Simulation summary

Si, (Ge_Si–Si_i) defect complex, net spin moment: 1 μB for charge +1, 0 μB for charge 0, metastable defect configuration for charge 0 / r2SCAN meta-GGA (remark: one charge is never the lowest (negative U); it has rearranged away from the named sites; the carrier changes its orbital on the way; one vibration describes it poorly; such barriers missed their lab check, and real ones can be far lower) / Marcus electron-capture barrier, q = +1 0.00 eV / Marcus activation energy for hole capture by the defect in charge state 0 0.04 eV
bixbyite In2O3 (Ia-3), interstitial F, net spin 1 μB at charge 0 and 0 μB at charge -1 / HISS (remark: one vibration describes it poorly; from an extrapolated curve; such barriers missed their lab check, and real ones can be far lower) / Marcus electron-capture barrier, q = 0 0.02 eV
wurtzite AlN (P63mc), Ir on Al's site, net spin 1 μB at charge +1 and 2 μB at charge 0 / DD-r²SCAN (remark: such barriers missed their lab check, and real ones can be far lower) / Marcus activation energy for hole capture by the defect in charge state 0 1.28 eV
monoclinic ZrO2 (P2_1/c, No. 14), Ag_Zr center, spin magnetic moments of 1 and 0 μB in charge states 0 and -1, respectively / HISS (remark: one charge is never the lowest (negative U); the same atoms are lower as another defect; the host also self-traps holes; such barriers missed their lab check, and real ones can be far lower) / Marcus activation energy for hole capture by the defect in charge state -1 0.00 eV
4H-SiC, (O_C–Vac_C) defect complex, C(h) and C(k) sites, total magnetization 1 μ_B (q = +3) and 0 μ_B (q = +2) / HSE06 hybrid DFT (remark: one charge is never the lowest (negative U); the pair isn't bound at some charges; such barriers missed their lab check, and real ones can be far lower) / Marcus electron-capture barrier, q = +3 2.42 eV / classical hole capture barrier at charge +2 from the configuration coordinate diagram 0.04 eV / Marcus activation energy for hole capture by the defect in charge state +2 0.04 eV
beta-Si3N4 (P63/m), Ti on Si's site next to interstitial H, net spin 0 μB at charge +1 and 1 μB at charge 0, in a metastable form at charge 0 / HISS (remark: such barriers missed their lab check, and real ones can be far lower) / Marcus electron-capture barrier, q = +1 2.27 eV / classical hole capture barrier at charge 0 from the configuration coordinate diagram 1.26 eV / Marcus activation energy for hole capture by the defect in charge state 0 1.15 eV
rutile TiO2 (P4_2/mnm, No. 136), Ni_Ti center, spin magnetic moments of 0 and 1 μB in charge states 0 and -1, respectively / HSE06 hybrid DFT (remark: the same atoms are lower as another defect; the spin is unsure; a lower electronic state was found; depends on the cell's size; such barriers missed their lab check, and real ones can be far lower) / Marcus electron-capture barrier, q = 0 0.88 eV
monoclinic Ga2O3, S_O center, O sublattice position coordinated by 3 Ga atoms, mean separation 1.91 Å, total spin magnetization 0 μB (charge state +4), 1 μB (charge state +3), metastable state of the +4 defect / HISS (remark: it has rearranged away from the named sites; the same atoms are lower as another defect; a lower electronic state was found; one charge is never the lowest (negative U); one vibration describes it poorly; the host also self-traps holes; from an extrapolated curve; such barriers missed their lab check, and real ones can be far lower) / Marcus activation energy for hole capture by the defect in charge state +3 0.04 eV
wurtzite GaN (P63mc), Li on Ga's site next to interstitial F, net spin 0 μB at charge +1 and 1 μB at charge 0 / r2SCAN meta-GGA (remark: the same atoms are lower as another defect; the spin is unsure; may be a broken-symmetry spin state; the carrier's state changes on the way, so the curve is extrapolated; the carrier changes its orbital on the way; one charge would lose its carrier to a band; from an extrapolated curve; such barriers missed their lab check, and real ones can be far lower) / Marcus electron-capture barrier, q = +1 2.14 eV
monoclinic HfO2 (P2_1/c, No. 14), (H_i–O_i) defect complex, net spin moment: 1 μB for charge +2, 0 μB for charge +1, metastable defect configuration for charge +1 / HISS (remark: the pair isn't bound at some charges; one vibration describes it poorly; one charge is only metastable; from an extrapolated curve; such barriers missed their lab check, and real ones can be far lower) / Marcus electron-capture barrier, q = +2 1.83 eV
sinoite (Si2N2O), Sc_Si center, spin magnetic moments of 1 and 0 μB in charge states 0 and -1, respectively / HISS (remark: such barriers missed their lab check, and real ones can be far lower) / Marcus activation energy for hole capture by the defect in charge state -1 0.00 eV
rutile SnO2 (P42/mnm), Cd on Sn's site, net spin 3 μB at charge +1 and 2 μB at charge 0, in a metastable form at charge 0 / DD-r²SCAN (remark: such barriers missed their lab check, and real ones can be far lower) / Marcus electron-capture barrier, q = +1 2.15 eV / classical hole capture barrier at charge 0 from the configuration coordinate diagram 0.05 eV / Marcus activation energy for hole capture by the defect in charge state 0 0.03 eV